hybrid DFT (HSE06) predicts that Si on Hf's site next to a vacancy of Hf in monoclinic HfO2 (space group P21/c) (charge -3, spin 1/2, about C1 symmetry, nucleus: Hf with 7 O at 2.04 to 2.24 Å, 2.21 Å from the atom with the most spin) (remark: the isotropic part lacks core polarization) has a smallest-magnitude principal value of the ¹⁷⁷Hf hyperfine tensor of -17.0 MHz, a ¹⁷⁷Hf A-tensor eigenvalue of intermediate magnitude of -17.7 MHz and a ¹⁷⁷Hf A-tensor eigenvalue of largest magnitude of -19.3 MHz.